Simulation summary

MnGa2Br8 (C2/m) was studied in r²SCAN+U+rVV10, where its bulk modulus K equals 11 GPa.